Computed values

Hf<sub>2</sub>Cr<sub>3</sub>Si (P6<sub>3</sub>/mmc, hexagonal); DFT-PBEsol; density of states N(E) averaged over approximately E<sub>F</sub> ± 0.4 eV 0.885 states/eV per atom
Rh3GeBi2 (Cm), Cd substituting for Bi, 1 in 12; DFT-HSE06; density of states N(E) averaged over approximately E<sub>F</sub> ± 0.4 eV 0.392 states/eV per atom